DFT results

- Sc-Ag-In compound Sc3AgIn2 (P4/mmm), (110) slab, 4.7 Å slab: LDA (remark: doubtful: it includes the strain energy of another functional's geometry) surface formation energy 1.37 J m⁻²
- Sc-Ti-Fe compound ScTi2Fe3 (P4/mmm), (101) slab, 11.2 Å slab: PBEsol surface formation energy 2.59 J m⁻²
- PtSi2 (platinum silicide) (Pnnm), (010) slab, 12.0 Å slab: PBEsol surface formation energy 1.55 J m⁻²
- (110) Sr2P2O7 surface (C2/m), 17.0 Å slab: r2SCAN surface formation energy 0.56 J m⁻²
- (010) TiSi3C4 surface (Cm), 6.3 Å slab: HSE06 surface formation energy 2.27 J m⁻²
- V-W-Cr compound V4W3Cr (P4/mmm), (110) slab, 10.7 Å slab: SevenNet-l3i5 (machine-learned potential) surface formation energy 3.17 J m⁻²
- InSb (P42/mnm), (101) surface, 12.0 Å film: SCAN (remark: doubtful: it includes the strain energy of another functional's geometry) surface formation energy 0.40 J m⁻²
- (100) Zn5Se2Te3 surface (Imm2), 8.3 Å slab: r2SCAN+D4+SOC (remark: doubtful: it includes the strain energy of another functional's geometry) surface formation energy 0.42 J m⁻²